DFT results

hexagonal Ti$_3$Sn, Cd-for-Sn substitution, 1-in-6 replacement; HSE12s; mean density of states in a window of roughly ±0.4 eV centred on E$_F$ 0.764 states/eV per atom
MgTiCu$_4$In$_2$ (P4/mmm, #123); r2SCAN; mean density of states in a window of roughly ±0.4 eV centred on E$_F$ 0.332 states/eV per atom
ScAg$_3$Al$_2$ (P6$_3$/mmc, #194), Hf-for-Sc substitution, 1-in-6 replacement; PBEsol; mean density of states in a window of roughly ±0.4 eV centred on E$_F$ 0.429 states/eV per atom
BaNi$_2$SnSb (P4/nmm, #129); optB88-vdW; mean density of states in a window of roughly ±0.4 eV centred on E$_F$ 0.697 states/eV per atom
Ta2Ru (P-3m1), Au substituting for Ru, 1 in 12; PBEsol; mean density of states in a window of roughly ±0.4 eV centred on E$_F$ 0.580 states/eV per atom
TaPd$_2$ (Immm, #71), Sn-for-Ta substitution, 1-in-9 replacement; r2SCAN+SOC; mean density of states in a window of roughly ±0.4 eV centred on E$_F$ 0.539 states/eV per atom
Ru2RhCoAl4 (R-3m); r2SCAN; mean density of states in a window of roughly ±0.4 eV centred on E$_F$ 0.402 states/eV per atom
Mg2RhSn (P63/mmc), Au substituting for Rh, 1 in 8; PBEsol; mean density of states in a window of roughly ±0.4 eV centred on E$_F$ 0.313 states/eV per atom
rocksalt titanium nitride, Ni-for-Ti substitution, 1-in-16 replacement; LDA (VWN); mean density of states in a window of roughly ±0.4 eV centred on E$_F$ 0.470 states/eV per atom; near-E$_F$ spin polarization -10.93 %; total magnetization of the cell 1.343 μB; largest on-site spin moment 0.945 μB
L12 TaIr$_3$ (Pm-3m, #221), Ag-for-Ir substitution, 1-in-24 replacement; vdW-DF-cx; mean density of states in a window of roughly ±0.4 eV centred on E$_F$ 0.413 states/eV per atom
pyrite-type ruthenium dioxide, Bi-for-Ru substitution, dopant: Bi, 25%; HSE06; mean density of states in a window of roughly ±0.4 eV centred on E$_F$ 0.262 states/eV per atom
Ru2Al3 (I4/mmm), Li substituting for Ru, 10% Li; PBEsol; mean density of states in a window of roughly ±0.4 eV centred on E$_F$ 0.325 states/eV per atom
LaWB4 (Cmmm); MS0; mean density of states in a window of roughly ±0.4 eV centred on E$_F$ 0.133 states/eV per atom
Sc$_4$CuTe (P2$_1$/m, #11), S-for-Te substitution, 1-in-4 replacement; HSE12s; mean density of states in a window of roughly ±0.4 eV centred on E$_F$ 0.703 states/eV per atom
La$_8$AsSe$_4$S$_3$ (R-3m, #166); r2SCAN; mean density of states in a window of roughly ±0.4 eV centred on E$_F$ 0.502 states/eV per atom
Cr3Si-type trimolybdenum silicide; r2SCAN+rVV10; mean density of states in a window of roughly ±0.4 eV centred on E$_F$ 0.459 states/eV per atom